DFT results

r2SCAN+D3(BJ) run on Sr2CuGe2O7 (P-42_1m) finished: V/N = 14.8 Å³ per atom
r²SCAN run on Tl6AsPO8 (P3) finished: V/N = 20.6 Å³ per atom
PET-OMAD-S (machine-learned potential) run on KNaCdSnS4 (C2) finished: V/N = 26.4 Å³ per atom
MACE-MPA-0 (machine-learned potential) run on Ta-Ru compound Ta4Ru (C2/m) finished: V/N = 17.1 Å³ per atom
PET-OMat-S (machine-learned potential) run on Rh-Ag compound RhAg8 (I4/mmm) finished: V/N = 17.3 Å³ per atom
r²SCAN run on Ni-In compound Ni5In (Cmmm) (remark: doubtful) finished: V/N = 11.9 Å³ per atom
PBEsol run on manganese silicide Mn3Si4 (I4/mmm) finished: V/N = 10.8 Å³ per atom
PET-OMat-S (machine-learned potential) run on Pt-Ni-Al compound Pt6Ni5Al (C2/m) finished: V/N = 13.5 Å³ per atom